## amorphous SiO2 with 4.1 OH/nm², reaction O-H* + Hf(NMe2)4 → O-Hf(NMe2)3* + HNMe2 (Hf(NMe2)4 = tetrakis(dimethylamido)hafnium) at a full inhibitor layer of butanoic acid (bound by nPrCOOH + OH* → C4H7O2* + H2O; 3.4 per nm²), lateral cell area 1.45 nm², under 10 Pa of gas
transition-state theory on HSE06-D3(BJ)//r2SCAN+rVV10 results
remark: not checked against measurements; an unconfirmed saddle; one patch of a glass that a learned potential made; the slab has a lower form; with estimated vibrations
Arrhenius parameter E_a for the rate constant from the adsorbed state at 250 °C: 1.40 eV
log10[k(250 °C)/s⁻¹] for the adsorbed precursor state reacting: -3.4
log10 of the backward rate constant (s⁻¹) at 250 °C: 4.0
log10 of the reaction probability per surface collision at 250 °C: -15.5

## β-Si3N4(0001) surface terminated with 6.0 OH nm⁻² and 6.0 NH nm⁻², reaction O-H* + Hf(NO3)4 → O-Hf(NO3)3* + HNO3, lateral cell area 1.50 nm², under 10 Pa of gas
transition-state theory on rev-vdW-DF2//r2SCAN+rVV10 results
remark: this method missed its lab check on sticking probabilities; includes a surface proton's move; the slab has a lower form
Arrhenius parameter E_a for the rate constant from the adsorbed state at 250 °C: 0.94 eV
log10[k(250 °C)/s⁻¹] for the adsorbed precursor state reacting: 3.0

## clean tungsten (110) surface, reaction Zr(NMe2)4 → C8H23N4Zr* + H* (by C-H scission; Zr(NMe2)4 = tetrakis(dimethylamido)zirconium) at a full inhibitor layer of butanethiol (bound by BuSH → C4H9* + S* + ½ H2; 2.7 per nm²), less one molecule per cell,, lateral cell area 1.48 nm², under 10 Pa of gas
transition-state theory on r2SCAN+rVV10 results
remark: not checked against measurements; from a constrained structure, not a true saddle; its electronic state is in doubt; other bonds change too; the top may be a constrained point on the way into the layer; with estimated vibrations
Arrhenius parameter E_a for the rate constant from the adsorbed state at 250 °C: 0.00 eV
log10 of the prefactor of the reaction from the adsorbed state in s⁻¹ at 250 °C: 8.0
log10[k(250 °C)/s⁻¹] for the adsorbed precursor state reacting: 8.0